Simulation summary

uncovered (111) face of iridium, C atom (bonded to 3 H and C; one of 2 alike) of intact adsorbed AlMe2(OiPr), coverage 0.98 per nm² / r2SCAN ΔSCF on r2SCAN+rVV10 geometries (remark: its lab check passed, but had no case like this; partly dissociated, with a bond stretched by over 18%) / C 1s XPS peak position on a Fermi-referenced binding-energy scale calibrated with one measured line: 284.31 eV
CoSi2(111) (bare, Si-Co-Si termination), C atom (bonded to 3 H and N; one of 2 alike) of intact adsorbed HNMe2, coverage 0.91 per nm² / PBEsol ΔSCF on r2SCAN+rVV10 geometries (remark: its lab check passed, but had no case like this) / C 1s XPS peak position on a Fermi-referenced binding-energy scale calibrated with one measured line: 285.95 eV
a-SiO2 (4.1 OH/nm²), C atom (in a molecule with no bond to the surface; bonded to 3 H and Ga; C-Ga 1.96 Å) of intact adsorbed GaMe3, coverage 0.69 per nm² / HSE06 ΔSCF on r2SCAN+rVV10 geometries (remark: its lab check passed, but had no case like this; one small patch, and a learned potential made the glass; the surface is metastable, as it has a lower form) / C 1s BE (vs. E_vac of the adsorbate-free surface, one-point calibration to experiment): 288.78 eV
bare Mo(110), C atom (in C2H5Zn; bonded to 3 H and C) of the adsorbed product of the step ZnEt2 → ZnEt* + Et*, coverage 0.89 per nm² / r2SCAN ΔSCF on r2SCAN+rVV10 geometries (remark: its lab check passed, but had no case like this; the product may have lower forms; a charge-transfer final state, so the main line may lie higher) / C 1s XPS peak position on a Fermi-referenced binding-energy scale calibrated with one measured line: 284.33 eV
gaseous cyclopentadiene (CpH), C atom (bonded to H and 2 C; C-C 1.35 to 1.46 Å; one of 2 alike), isolated molecule / HSE06 ΔSCF on r2SCAN+rVV10 geometries / C 1s XPS binding energy on the vacuum scale with single-line experimental calibration: 290.38 eV / C 1s XPS peak shift in binding energy, referenced to C with 4 bonded H neighbours in CH4 vapour: -0.46 eV
bare alpha-Al2O3 (0001), C atom (bonded to 3 H and Si; C-Si 1.88 Å) of intact adsorbed SiMe2(NMe2)2, coverage 0.73 per nm² / HSE06 ΔSCF on r2SCAN+rVV10 geometries (remark: its lab check passed, but had no case like this; at best metastable, as a reacted form is lower) / C 1s BE (vs. E_vac of the adsorbate-free surface, one-point calibration to experiment): 290.41 eV
bare Si(100), with buckled dimers (p(2×2)), C atom (in CH3Al; bonded to 3 H and Al) of reacted AlHMe2 (split into CH4Al (on Si) and CH3 (on Si)), coverage 0.85 per nm² / HSE06 ΔSCF on r2SCAN+rVV10 geometries (remark: its lab check passed, but had no case like this; other products may be lower) / C 1s BE (vs. E_vac of the adsorbate-free surface, one-point calibration to experiment): 288.76 eV
gaseous trifluoroacetylacetone (enol) (Htfac), C atom (bonded to 3 H and C), isolated molecule / r2SCAN ΔSCF on r2SCAN+rVV10 geometries / C 1s XPS binding energy on the vacuum scale with single-line experimental calibration: 291.72 eV / C 1s XPS peak shift in binding energy, referenced to C with 4 bonded H neighbours in CH4 vapour: 0.88 eV / C 1s initial-state shift vs. C bound to 4 H in CH4(g): 1.45 eV / final-state contribution to the C 1s core-level shift relative to C bonded to 4 H in gas-phase CH4: -0.57 eV
bare Co(0001), C atom (bonded to O and Mo, and to 3 Co of the surface; one of 2 alike) of intact adsorbed Mo(CO)6, coverage 1.19 per nm² / PBEsol ΔSCF on r2SCAN+rVV10 geometries (remark: its lab check passed, but had no case like this; at best metastable, as a reacted form is lower) / C 1s XPS peak position on a Fermi-referenced binding-energy scale calibrated with one measured line: 285.38 eV
clean (110) surface of RuAl, C atom (bonded to H and 2 C, and to Ru of the surface; one of 2 alike) of intact adsorbed Pt(MeCp)Me3, coverage 1.00 per nm² / PBEsol ΔSCF on r2SCAN+rVV10 geometries (remark: its lab check passed, but had no case like this; partly dissociated, with a bond stretched by over 18%; at best metastable, as a reacted form is lower) / C 1s XPS peak position on a Fermi-referenced binding-energy scale calibrated with one measured line: 283.95 eV
Ru(0001) with one hcp-bound O atom per four top-layer Ru atoms (2×2 periodicity), C atom (in C5H5; bonded to H and 2 C, and to Ru of the surface; C-C 1.42 to 1.46 Å, C-surface Ru 2.40 Å; one of 2 alike) of the adsorbed product of the step RuCp2 → Ru(C5H5)* + C5H5*, coverage 0.99 per nm² / PBEsol ΔSCF on r2SCAN+rVV10 geometries (remark: its lab check passed, but had no case like this; the product may have lower forms) / C 1s XPS peak position on a Fermi-referenced binding-energy scale calibrated with one measured line: 284.42 eV
clean (10-10) surface of AlN, C atom (bonded to H and 2 C; C-C 1.39 Å) of intact adsorbed pyridine, coverage 1.08 per nm² / r2SCAN ΔSCF on r2SCAN+rVV10 geometries (remark: its lab check passed, but had no case like this; less sure, as electrons probably drifted into a level that the hole pulls down) / C 1s BE (vs. E_vac of the adsorbate-free surface, one-point calibration to experiment): 291.16 eV
clean (110) surface of NiAl, C atom (bonded to H and 2 C, and to Ni of the surface) of intact adsorbed MgCp2, coverage 1.08 per nm² / RPBE ΔSCF on r2SCAN+rVV10 geometries (remark: its lab check passed, but had no case like this; partly dissociated, with a bond stretched by over 18%) / C 1s XPS peak position on a Fermi-referenced binding-energy scale calibrated with one measured line: 284.04 eV
gaseous 2,4-dimethyl-1,3-pentadiene (Hdmpd), C atom (bonded to 3 H and C; the lower in binding energy of 2 such; one of 2 alike), isolated molecule / PBEsol ΔSCF on r2SCAN+rVV10 geometries / C 1s XPS binding energy on the vacuum scale with single-line experimental calibration: 290.46 eV / C 1s XPS peak shift in binding energy, referenced to C with 4 bonded H neighbours in CH4 vapour: -0.38 eV
uncovered (111) face of copper, C atom (bonded to H, O and C) of intact adsorbed benzaldehyde, coverage 1.14 per nm² / RPBE ΔSCF on r2SCAN+rVV10 geometries (remark: its lab check passed, but had no case like this) / C 1s XPS peak position on a Fermi-referenced binding-energy scale calibrated with one measured line: 285.14 eV
bare cubic TaN(100), distorted, C atom (in C5H7O; bonded to H and 2 C) of reacted acetylacetone (enol) (split into C5H7O (on Ta) and OH (on Ta)), coverage 0.65 per nm² / r2SCAN ΔSCF on r2SCAN+rVV10 geometries (remark: its lab check passed, but had no case like this; the thin slab distorts; the surface is metastable, as it has a lower form; the slab is probably too thin, so it may be 0.4 eV off; other products may be lower) / C 1s XPS peak position on a Fermi-referenced binding-energy scale calibrated with one measured line: 283.92 eV